PET-MAD-S 1.6 (machine-learned potential) predicts that monoclinic Br4F2NbRb2 (C2/m) (remark: without LO-TO splitting) has a highest-frequency Γ mode without LO–TO splitting of 594 cm⁻¹.
PBEsol gives trigonal Br6CdCsY (P312) (remark: without LO-TO splitting) a highest-frequency Γ mode without LO–TO splitting of 203 cm⁻¹.
PET-OMat-S+D3(BJ) (machine-learned potential) predicts that Hf2TiS5Se (Cm) (remark: without LO-TO splitting) has a highest-frequency Γ mode without LO–TO splitting of 340 cm⁻¹.
PBEsol predicts that KAuCl2 (P63/mmc) (remark: without LO-TO splitting) has a highest-frequency Γ mode without LO–TO splitting of 364 cm⁻¹.
PET-OMat-S (machine-learned potential) gives rhombohedral CoCu4 (R-3m) (remark: without LO-TO splitting) a highest-frequency Γ mode without LO–TO splitting of 257 cm⁻¹.
PET-OMat-S (machine-learned potential) predicts that monoclinic Cu2MnZn6 (C2/m) (remark: not the ground state; without LO-TO splitting) has a highest-frequency Γ mode without LO–TO splitting of 215 cm⁻¹.
EAM (force field) gives CoAl3 (P-3m1) (remark: without LO-TO splitting) a highest-frequency Γ mode without LO–TO splitting of 365 cm⁻¹.
MACE-MPA-0 (machine-learned potential) predicts that rhombohedral Ni2Pd2Zn3 (R-3m) (remark: without LO-TO splitting) has a highest-frequency Γ mode without LO–TO splitting of 202 cm⁻¹.
PET-MAD-S 1.6 (machine-learned potential) gives HfCu4Zn4 (I4/mmm) (remark: doubtful: it relaxed to a cell whose proportions differ from the given one's by over 8%; without LO-TO splitting) a highest-frequency Γ mode without LO–TO splitting of 204 cm⁻¹.
PET-MAD-S 1.6+D3(BJ) (machine-learned potential) gives monoclinic Bi4GeSe8Sn (Cm) (remark: without LO-TO splitting) a highest-frequency Γ mode without LO–TO splitting of 206 cm⁻¹.
PET-MAD-S 1.6 (machine-learned potential) gives trigonal C4HfSi2W (P3m1) (remark: without LO-TO splitting) a highest-frequency Γ mode without LO–TO splitting of 802 cm⁻¹.
PBEsol gives W5Ir4Ni (P4/mmm) (remark: without LO-TO splitting) a highest-frequency Γ mode without LO–TO splitting of 245 cm⁻¹.
PBEsol predicts that WIr2Al (P4/mmm) (remark: without LO-TO splitting) has a highest-frequency Γ mode without LO–TO splitting of 369 cm⁻¹.
PBEsol predicts that tetragonal SbTaTi (I4/mmm) (remark: without LO-TO splitting) has a highest-frequency Γ mode without LO–TO splitting of 249 cm⁻¹.
r²SCAN gives hexagonal CoGeSc (P-62m) (remark: without LO-TO splitting) a highest-frequency Γ mode without LO–TO splitting of 309 cm⁻¹.
PET-OMAD-S (machine-learned potential) predicts that orthorhombic SrZn3 (Pmmn) (remark: without LO-TO splitting) has a highest-frequency Γ mode without LO–TO splitting of 217 cm⁻¹.
PBEsol gives rhombohedral Ag3AuIn (R3m) (remark: without LO-TO splitting) a highest-frequency Γ mode without LO–TO splitting of 166 cm⁻¹.
PET-OMAD-S (machine-learned potential) gives rhombohedral Mg4Pt3 (R-3m) (remark: without LO-TO splitting) a highest-frequency Γ mode without LO–TO splitting of 316 cm⁻¹.
PBEsol gives Ta6WMo (I4/mmm) (remark: without LO-TO splitting) a highest-frequency Γ mode without LO–TO splitting of 212 cm⁻¹.
PBEsol gives tetragonal Al4Mg5Zn4 (I4/m) (remark: without LO-TO splitting) a highest-frequency Γ mode without LO–TO splitting of 289 cm⁻¹.
PBEsol predicts that rhombohedral CaRhSb2 (R3m) (remark: without LO-TO splitting) has a highest-frequency Γ mode without LO–TO splitting of 205 cm⁻¹.
EAM (force field) gives tetragonal Fe2PtTa (I-4m2) (remark: without LO-TO splitting) a highest-frequency Γ mode without LO–TO splitting of 226 cm⁻¹.
PET-OMat-S (machine-learned potential) predicts that hexagonal Cu3Mg2P (P63/mmc) (remark: without LO-TO splitting) has a highest-frequency Γ mode without LO–TO splitting of 322 cm⁻¹.
PBEsol gives tetragonal Co5Ga2Mn (I4/mmm) (remark: without LO-TO splitting) a highest-frequency Γ mode without LO–TO splitting of 285 cm⁻¹.